Calculated properties

Within DFT-PBEsol, the (11-20) face of ordered W0.5Mo0.5N in P3m1 (7.3 Å thin film) (remark: doubtful: it includes the strain energy of another functional's geometry) is found to have a surface energy per unit area of 1.65 J m-2.

Substitutional As on the Se site in rock salt calcium selenide in Fm-3m (1/16 substitution) was studied in DFT-r2SCAN, where its lattice parameter along the a axis equals 5.949 angstrom, its ⟨d⟩ from the doped site to its 6 NNs equals 2.984 angstrom and its relative change in volume per atom equals 0.320 %.

Ba substituting for Cs in CsRb3 in Fm-3m (1 in 8) was studied in vdW-DF2, where its density of states within about 0.4 eV of the Fermi energy equals 0.796 states/eV per atom.

The (110) face of NbW4 in I4/mmm (4.5 Å thin film) was studied in DFT-r2SCAN, where its surface energy per unit area equals 3.22 J m-2.